With B2GP-PLYP-D3(BJ)//ωB97X-D3(BJ), we obtain for dissociative ionization of gas-phase SiF2ClI by electron impact to give SiF2I⁺ + Cl + 2e⁻ (remark: not checked against measurements) a thermochemical threshold E_th(0 K) of 12.78 eV. Calculations on dissociative ionization of gas-phase AlH2(AsH3) by electron impact to give AlH(AsH3)⁺ + H + 2e⁻ with r2SCAN-D4//ωB97X-D3(BJ) (remark: not checked against measurements) yield a thermochemical threshold E_th(0 K) of 9.40 eV. With PBE0-D3(BJ)//ωB97X-D3(BJ), we obtain for dissociative ionization of gas-phase O2CH by electron impact to give CO2⁺ + H + 2e⁻ (parent molecule: the neutral radical of the formato ligand) (remark: not checked against measurements) a thermochemical threshold E_th(0 K) of 13.19 eV. Calculations on the gas-phase DEA channel HfCl3(OSiH3) + e⁻ → HfCl3⁻ + SiH3O with CCSD(T)//ωB97X-D3(BJ) (remark: not checked against measurements) yield a thermochemical threshold E_th(0 K) of 4.74 eV. With PBE0-D3(BJ)//ωB97X-D3(BJ), we obtain for the reaction TaF5(PH3)(g) + e⁻ → TaF4(PH3)(g) + F⁻(g) (remark: not checked against measurements) a thermochemical threshold E_th(0 K) of 2.81 eV. With r2SCAN-D4//ωB97X-D3(BJ), we obtain for the gas-phase dissociative ionization e⁻ + ZrCl4(PMe3) → ZrCl4⁺ + PMe3 + 2 e⁻ (remark: not checked against measurements) a thermochemical threshold E_th(0 K) of 12.08 eV. With B2GP-PLYP-D3(BJ)//ωB97X-D3(BJ), we obtain for the gas-phase dissociative electron attachment e⁻ + AlCl(NHMe) → Al(NHMe) + Cl⁻ (remark: not checked against measurements) a thermochemical threshold E_th(0 K) of -0.15 eV. Calculations on the gas-phase dissociative ionization e⁻ + Sc(OMe)3 → Sc(OMe)2 + OCH3⁺ (rearranged) + 2 e⁻ with r2SCAN-D4//ωB97X-D3(BJ) (remark: not checked against measurements) yield a thermochemical threshold E_th(0 K) of 12.12 eV. Calculations on the gas-phase dissociative electron attachment e⁻ + TiCl(OMe) → Ti(OMe)⁻ + Cl with CCSD(T)//ωB97X-D3(BJ) (remark: not checked against measurements) yield a thermochemical threshold E_th(0 K) of 4.57 eV. With B2GP-PLYP-D3(BJ)//ωB97X-D3(BJ), we obtain for the electron-induced dipolar dissociation of gaseous CH2FCN into CH2F⁺ and CN⁻ (parent molecule: fluoroacetonitrile) (remark: not checked against measurements) a thermochemical threshold E_th(0 K) of 10.09 eV. With B2GP-PLYP-D3(BJ)//ωB97X-D3(BJ), we obtain for the formation of the S(O)H2⁺/O⁻ ion pair in electron collisions with free SO2H2 molecules (remark: not checked against measurements) a thermochemical threshold E_th(0 K) of 12.97 eV. Calculations on the gas-phase ion-pair formation e⁻ + MoO2Cl(OMe) → MoO2Cl⁻ + OCH3⁺ (rearranged) + e⁻ with ωB97M-V//ωB97X-D3(BJ) (remark: not checked against measurements; a ground state's spin is unsure) yield a thermochemical threshold E_th(0 K) of 8.65 eV. With ωB97M-V//ωB97X-D3(BJ), we obtain for dissociative electron ionisation of an isolated MgFCl molecule giving neutral MgCl, F⁺ and 2 outgoing electrons (remark: not checked against measurements) a thermochemical threshold E_th(0 K) of 23.42 eV. With B2GP-PLYP-D3(BJ)//ωB97X-D3(BJ), we obtain for the gas-phase dissociative ionization e⁻ + CaH → Ca⁺ + H + 2 e⁻ (remark: not checked against measurements) a thermochemical threshold E_th(0 K) of 7.58 eV. With B2GP-PLYP-D3(BJ)//ωB97X-D3(BJ), we obtain for the gas-phase dissociative electron attachment e⁻ + SnMeCl3 → SnCl3 + CH3⁻ (remark: not checked against measurements) a thermochemical threshold E_th(0 K) of 2.90 eV. With PBE0-D3(BJ)//ωB97X-D3(BJ), we obtain for the gas-phase dissociative electron attachment e⁻ + Si(OH)(OEt)2 → Si(OEt)2⁻ + OH (remark: not checked against measurements) a thermochemical threshold E_th(0 K) of 3.48 eV. With ωB97M-V//ωB97X-D3(BJ), we obtain for the gas-phase dissociative ionization e⁻ + BH2(iPr) → BH(iPr) + H⁺ + 2 e⁻ (remark: not checked against measurements) a thermochemical threshold E_th(0 K) of 17.94 eV. With PBE0-D3(BJ)//ωB97X-D3(BJ), we obtain for the gas-phase dissociative electron attachment e⁻ + TiCl3(NHMe) → TiCl3 + NHMe⁻ (remark: not checked against measurements) a thermochemical threshold E_th(0 K) of 2.87 eV. Calculations on the dissociative attachment process e + HfClBr2 → Cl + HfBr2⁻ in the gas phase with B2GP-PLYP-D3(BJ)//ωB97X-D3(BJ) (remark: not checked against measurements) yield a thermochemical threshold E_th(0 K) of 3.77 eV. With B2GP-PLYP-D3(BJ)//ωB97X-D3(BJ), we obtain for the gas-phase dissociative ionization e⁻ + RhCp(CO)(PMe3) → RhCp(CO)⁺ + PMe3 + 2 e⁻ (remark: not checked against measurements) a thermochemical threshold E_th(0 K) of 9.79 eV. Calculations on the gas-phase dissociative ionization e⁻ + AlMe(NHMe) → AlMe⁺ + NHMe + 2 e⁻ with CCSD(T)//ωB97X-D3(BJ) (remark: not checked against measurements) yield a thermochemical threshold E_th(0 K) of 10.50 eV. With B2GP-PLYP-D3(BJ)//ωB97X-D3(BJ), we obtain for the gas-phase dissociative ionization e⁻ + MoO(OMe) → MoO⁺ + OCH3 + 2 e⁻ (remark: not checked against measurements; a ground state's spin is unsure) a thermochemical threshold E_th(0 K) of 12.03 eV. With r2SCAN-D4//ωB97X-D3(BJ), we obtain for the gas-phase dissociative ionization e⁻ + IrMe(CO)2 → IrMe(CO) + CO⁺ + 2 e⁻ (remark: not checked against measurements) a thermochemical threshold E_th(0 K) of 16.11 eV. Calculations on the gas-phase dissociative electron attachment e⁻ + PH(NHMe)2 → PH(NHMe)⁻ + NHMe with r2SCAN-D4//ωB97X-D3(BJ) (remark: not checked against measurements) yield a thermochemical threshold E_th(0 K) of 2.29 eV. Calculations on the gas-phase dissociative electron attachment e⁻ + PdCp → Pd + Cp⁻ with ωB97M-V//ωB97X-D3(BJ) (remark: not checked against measurements; a structure keeps a stray imaginary mode) yield a thermochemical threshold E_th(0 K) of -0.06 eV. Calculations on dissociative electron ionisation of an isolated WCl4 molecule giving neutral WCl3, Cl⁺ and 2 outgoing electrons with r2SCAN-D4//ωB97X-D3(BJ) (remark: not checked against measurements) yield a thermochemical threshold E_th(0 K) of 17.05 eV. Calculations on the gas-phase dissociative ionization e⁻ + AlH(iPr) → Al(iPr) + H⁺ + 2 e⁻ with PBE0-D3(BJ)//ωB97X-D3(BJ) (remark: not checked against measurements) yield a thermochemical threshold E_th(0 K) of 15.68 eV. Calculations on the gas-phase dissociative ionization e⁻ + YS → Y⁺ + S + 2 e⁻ with PBE0-D3(BJ)//ωB97X-D3(BJ) (remark: not checked against measurements; a ground state's spin is unsure) yield a thermochemical threshold E_th(0 K) of 11.72 eV. With ωB97M-V//ωB97X-D3(BJ), we obtain for the dissociative attachment process e + GeCl3(NCO) → Cl + GeCl2(NCO)⁻ in the gas phase (remark: not checked against measurements) a thermochemical threshold E_th(0 K) of -0.07 eV. Calculations on the gas-phase dissociative electron attachment e⁻ + ZnEt(SMe) → Zn(SMe)⁻ + C2H5 with r2SCAN-D4//ωB97X-D3(BJ) (remark: not checked against measurements) yield a thermochemical threshold E_th(0 K) of 1.04 eV. With ωB97M-V//ωB97X-D3(BJ), we obtain for the gas-phase dissociative electron attachment e⁻ + TiF4(py) → TiF3(py)⁻ + F (py: pyridine) (remark: not checked against measurements; a ground state's spin is unsure) a thermochemical threshold E_th(0 K) of 4.20 eV. With r2SCAN-D4//ωB97X-D3(BJ), we obtain for the gas-phase ion-pair formation e⁻ + TeO(OH) → Te(OH)⁺ + O⁻ + e⁻ (remark: not checked against measurements) a thermochemical threshold E_th(0 K) of 11.09 eV.